Within r2SCAN, molecular N2 at an interstitial site in a-InGaZnO4 generated with a cooling rate of 270 K/ps (next to a void, where at charge 0 it settles as molecular N2, one N forming a 2.53 Å bond to In and the other lacking metal bonds, Fermi level at the bottom of the conduction band, N2 gas as the reference state) (remark: a learned potential made the glass; not checked against measurements; without dispersion; one site in one model) is found to have a charged-state formation energy (q = 0) of 0.23 eV.
Within optB88-vdW//rev-vdW-DF2, hfac adsorbed on Cu(111) (hfac: hexafluoroacetylacetonate) (remark: the same calculation in rev-vdW-DF2 missed its lab check) is found to have an E_form using H2O, CH4, HF and H2 gases as references of 8.94 eV.
PF/Ir(111) was studied in r²SCAN+rVV10//rev-vdW-DF2 (remark: the same calculation in rev-vdW-DF2 missed its lab check), where its formation energy taking HF(g), PH3(g) and H2(g) as reference states equals -3.06 eV.
Ru(CH2CHCHCH2)(CO) adsorbed on Ru(0001) was studied in rev-vdW-DF2 (remark: this method missed its lab check), where its ΔE_form (ref. Ru(s), CH4(g), H2O(g), H2(g)) equals 4.37 eV.
Within rev-vdW-DF2, BHN(CH3)2/Mo(110) (remark: this method missed its lab check) is found to have an E_form using BH3, NH3, CH4 and H2 gases as references of -1.57 eV.
Within HISS, an interstitial O2 molecule in amorphous In-Ga oxide (In:Ga = 3:1) (at a site beside a void where it rests at charge 0 as a triplet O2 molecule, with O bonded to no metal, and O bonded to In at 2.49 Å, Fermi level at the conduction band minimum, against O2 gas) (remark: a learned potential made the glass; not checked against measurements, and a related check on crystals missed; without dispersion; one site in one model) is found to have a charged-state formation energy (q = 0) of 1.12 eV, a charged-state formation energy (q = -1) of 0.34 eV and a charged-state formation energy (q = -2) of 0.00 eV.
Within optB88-vdW//rev-vdW-DF2, SiClOH on the Mo/Si-terminated (110) surface of tetragonal MoSi2 (remark: the same calculation in rev-vdW-DF2 missed its lab check) is found to have an E_form using H2O, SiH4, HCl and H2 gases as references of -2.62 eV.
F_O in amorphous Ga-Zn oxide (Ga:Zn = 1:2) (Fermi level at the conduction band edge, reference states ½F2 and ½O2, oxygen site with original nearest neighbors Ga (1.92 Å) and Zn (1.96, 1.99, 2.09 Å)) was studied in r2SCAN (remark: a learned potential made the glass; not checked against measurements; one site in one model; includes a lasting rearrangement of the glass), where its charged-state formation energy (q = +1) equals -0.80 eV.
an O2 molecule at an interstitial site in amorphous InGaZnO with an In:Ga:Zn ratio of 4:1:1 (EF = E_CBM, with respect to O2(g), site bordering a void, geometry at charge 0: spin-triplet O2, both O atoms without metal bonds) was studied in HISS (remark: a learned potential made the glass; not checked against measurements, and a related check on crystals missed; without dispersion; one site in one model), where its charged-state formation energy (q = 0) equals 1.18 eV, its charged-state formation energy (q = -1) equals -0.28 eV and its charged-state formation energy (q = -2) equals -1.50 eV.
CH2CCH on Si-terminated CoSi2(111) was studied in optB88-vdW//rev-vdW-DF2 (remark: the same calculation in rev-vdW-DF2 missed its lab check), where its formation energy w.r.t. CH4(g) + H2(g) equals 3.45 eV.
Within RPBE//rev-vdW-DF2, CH2C(CH2)N on Al-terminated θ-CuAl2(001) (remark: the same calculation in rev-vdW-DF2 missed its lab check; the surface itself rearranges) is found to have a formation energy taking CH4(g), NH3(g) and H2(g) as reference states of 2.90 eV.
Within optB88-vdW//rev-vdW-DF2, SiIOC(CH3)(CHC(CH3)(O)) adsorbed on Ru/Si-terminated CsCl-type RuSi(110) (remark: the same calculation in rev-vdW-DF2 missed its lab check) is found to have a formation energy relative to CH4(g), H2O(g), SiH4(g), HI(g) and H2(g) of 2.34 eV.
Within r²SCAN+rVV10//rev-vdW-DF2, SiH3/C54-TiSi2(111) (Si termination, N(CH3)2 precoverage 3.7 nm⁻²) (1.36 nm² surface supercell) (remark: the same calculation in rev-vdW-DF2 missed its lab check on clean surfaces) is found to have a formation energy w.r.t. SiH4(g) + H2(g) of -0.16 eV and a change in adsorbate binding energy from the clean surface (positive = weakened, negative = strengthened) of 0.26 eV.
Within HSE06 (relaxed in HSE06), F on O's site in amorphous In-Ga-Zn oxide (In:Ga:Zn = 1:3:6) (at an O site originally bonded to Ga at 1.83 Å, Zn at 2.04 Å, In at 2.13 Å, Fermi level at the conduction band minimum, against ½F2 and ½O2) (remark: a learned potential made the glass; not checked against measurements; one site in one model) is found to have a charged-state formation energy (q = +1) of -0.53 eV and a charged-state formation energy (q = -1) of 0.26 eV.
a substitutional chlorine impurity (Cl_O) in amorphous In-Ga-Zn-O of composition In:Ga:Zn = 3:1:1 (O site with bond lengths of 2.00, 2.06 Å (O–Zn) and 2.12, 2.21 Å (O–In) before defect formation, εF at the CBM, μ = ½E(Cl2) and ½E(O2)) was studied in r2SCAN (remark: a learned potential made the glass; not checked against measurements; one site in one model), where its charged-state formation energy (q = +1) equals 1.25 eV.
Within RPBE//rev-vdW-DF2, Hf(cyclo[CCHCHCHCH]) adsorbed on Si-terminated HfSi(210) (axes b < c < a) (remark: the same calculation in rev-vdW-DF2 missed its lab check) is found to have an E_f [reference phases: Hf(s), CH4(g), H2(g)] of 6.56 eV.
Within rev-vdW-DF2, Ni(CH3NC(CH2)NCH3)(Me-amd) adsorbed on Si-terminated NiSi2(111) (Me-amd: N,N'-dimethylacetamidinate) (remark: this method missed its lab check) is found to have a ΔE_form (ref. Ni(s), CH4(g), NH3(g), H2(g)) of 6.90 eV.
self-trapped holes (peroxide, charge state +2) in amorphous In-Zn-O (In:Zn = 1:5) (on atoms within a few Å of an O site at the top of the valence band, originally bonded to Zn at 1.88 Å, Zn at 2.01 Å, Zn at 2.06 Å, Zn at 2.09 Å, Fermi level at the conduction band minimum, against the perfect film) was studied in HSE06 (remark: a learned potential made the glass; not checked against measurements, and a related check on crystals missed; one site in one model), where its charged-state formation energy (q = +2) equals 2.29 eV.
Within r²SCAN+rVV10//rev-vdW-DF2, Ta(NH3)Br3(ads) on nitrogen-terminated ε-TaN(10-11) (remark: the same calculation in rev-vdW-DF2 missed its lab check; some starts fell apart, so it may be short-lived) is found to have a ΔE_form (ref. Ta(s), HBr(g), NH3(g), H2(g)) of -7.71 eV.
Within rev-vdW-DF2, CCHCC on Al/Co-terminated CoAl(110) (remark: this method missed its lab check) is found to have a formation energy w.r.t. CH4(g) + H2(g) of 5.43 eV.
Within RPBE//rev-vdW-DF2, cyclic CH2CH2CHCHCH adsorbed on Al-terminated Al3Ta(110) (remark: the same calculation in rev-vdW-DF2 missed its lab check) is found to have a formation energy w.r.t. CH4(g) + H2(g) of 5.72 eV.
Within r2SCAN, an interstitially incorporated O2 molecule in amorphous indium-gallium oxide (In:Ga molar ratio of 1:2) (EF = E_CBM, with respect to O2(g), site bordering a void, geometry at charge 0: spin-triplet O2, both O atoms without metal bonds) (remark: a learned potential made the glass; not checked against measurements, and a related check on crystals missed; without dispersion; one site in one model; includes a lasting rearrangement of the glass) is found to have a charged-state formation energy (q = -2) of -0.69 eV.
SiIN(CH3)2 on Si-terminated Mo3Si(110) was studied in rev-vdW-DF2 (remark: this method missed its lab check), where its formation energy relative to CH4(g), NH3(g), SiH4(g), HI(g) and H2(g) equals -0.90 eV.
TaI2 on Si-terminated TaSi2(10-12) was studied in optB88-vdW//rev-vdW-DF2 (remark: the same calculation in rev-vdW-DF2 missed its lab check; the surface itself rearranges), where its E_f [reference phases: Ta(s), HI(g), H2(g)] equals -3.31 eV.